[r2SCAN shifted to the HSE06 gap] Rb2KTl3F6 [C2/m]: onset of direct absorption at 1 per μm = 4.71 eV, theoretical onset above band gap = 0.06 eV, onset of direct absorption at 10 per μm = 4.89 eV, direct absorption at 589 nm = 0.00 per μm, efficiency of an ideal solar cell 0.5 μm thick by direct absorption = 0.0 %
[r2SCAN shifted to the HSE06 gap] monoclinic NaHSeO₄ [P2₁/c]: onset of direct absorption at 1 per μm = 6.31 eV, theoretical onset above band gap = 0.47 eV, onset of direct absorption at 10 per μm = 6.91 eV, direct absorption at 589 nm = 0.00 per μm, efficiency of an ideal solar cell 0.5 μm thick by direct absorption = 0.0 %